Within PBEsol, In2AsSb (Pmm2) is found to have a density of states within about 0.2 eV of the Fermi level of 0.397 states/eV per atom. A sheet of GaTe (+2.4% biaxial strain in its plane) was studied in MACE-MPA-0 (machine-learned potential), where its lowest optical phonon at the zone centre (negative if imaginary) equals 43.96 cm⁻¹.